{"compound": "amorphous InGaZnO4", "system": "O atom (bonded to 4 In; 3.83 Å from the defect) at interstitial H (charge -1; as a hydroxyl; nearest metals Ga at 2.6 Å, Zn at 2.6 Å, Zn at 2.7 Å, In at 3.0 Å and Ga at 3.2 Å)", "method": "r2SCAN", "remark": "not checked against measurements; a learned potential made the glass; it may ionize in a larger cell; metals trap two of the electrons, and in HSE06 such forms are almost never as stable as charge +1; includes a lasting rearrangement of the glass; without the cell's charged background, about 0.2 eV higher per unit of positive charge; with the core hole its sign may differ", "initial-state contribution to the O 1s binding energy shift from the average over O atoms in the defect-free film [eV]": -0.01, "ΔEB(O 1s, initial state) with respect to the same site in the defect-free cell [eV]": -0.30}